Calculated properties

According to r²SCAN, TaBiBa$_{2}$O$_{6}$ (R$\bar{3}$, No. 148) has a formation energy per atom of -2.77 eV atom⁻¹.
At the PET-OMat-S (machine-learned potential) level, ordered NaAlSi$_{0.5}$Sn$_{0.5}$ (P4mm, No. 99) shows an elastic stiffness coefficient c$_{44}$ of 18.07 GPa.
At the SevenNet-0 (machine-learned potential) level, Sn$_{2}$Co$_{3}$Ag$_{3}$ (P4mm, No. 99) shows a Voigt–Reuss–Hill shear modulus of 10.18 GPa, an isotropic Young's modulus in the Voigt–Reuss–Hill (VRH) scheme of 29.45 GPa, a Poisson's ratio (Hill) of 0.447, a longitudinal acoustic velocity (polycrystalline average) of 3.357 km/s, an aggregate shear-wave velocity V$_{S}$ of 1.042 km/s and a θ$_{D}$ from elastic constants of 139.3 K.
At the HSE06@PBE level, a 2D sheet of ordered Mo$_{0.25}$W$_{0.75}$Se$_{1.5}$Te$_{0.5}$ (in-plane uniaxial ε = +2%, ⊥ shortest lattice translation) shows a calculated electronic band gap of 1.82 eV.